First-principles data

compound, symmetry, method, linear pressure coefficient of E_g [meV/GPa], calculated volume deformation potential of the band gap a_V [eV], calculated derivative of the smallest direct gap with respect to ln V [eV], bulk modulus B [GPa]
monoclinic NbCa₇Si₄O₁₇F, #7, DFT-r2SCAN, 19.8, -2.01, -1.94, 102
cubic Ba₂NF, #227, DFT-r2SCAN, -33.8, 1.81, 1.81, 53.6
triclinic ZrMg₄N₄, #2, DFT-r2SCAN, 16.3, -1.84, -2.47, 113
BiAgCs₂Cl₆ double perovskite, -, r²SCAN+rVV10, -59.3, 1.87, 0.26, 31.6